Calculated properties

Crystal  Symmetry  Case  Theory  Remark  γ<sub>surf</sub> [J/m^2]
orthorhombic BaMgF<sub>4</sub> (0 1 0)  Cmc2<sub>1</sub>  film thickness 7.3 Å  PET-MAD-S 1.6 (machine-learned potential)  -  0.38
hexagonal La<sub>3</sub>Pd<sub>2</sub>CuAl<sub>3</sub> (10-10)  P-62m  film thickness 18.8 Å  PBEsol  -  1.24
tetragonal Y<sub>4</sub>Ag<sub>3</sub>Zn (1 1 0)  P4/mmm  film thickness 12.6 Å  r2SCAN+D3(BJ)  doubtful: it includes the strain energy of another functional's geometry  1.32
cubic VW (0 0 1)  Fd-3m  film thickness 12.2 Å  PBEsol  -  3.79
rhombohedral In<sub>3</sub>Al<sub>2</sub>P<sub>4</sub>Sb (11-20)  R3m  film thickness 6.2 Å  PET-OMAD-S (machine-learned potential)  -  0.72
monoclinic La<sub>2</sub>Ag<sub>2</sub>O<sub>5</sub> (1 0 0)  C2/m  film thickness 18.4 Å  r2SCAN-L  doubtful: it includes the strain energy of another functional's geometry  0.65
trigonal KLiRhF<sub>6</sub> (11-20)  P312  film thickness 7.8 Å  GAM  doubtful: it includes the strain energy of another functional's geometry  0.72
orthorhombic LaGa<sub>2</sub>Al<sub>4</sub> (1 0 0)  Cmmm  film thickness 4.2 Å  PBEsol  -  1.02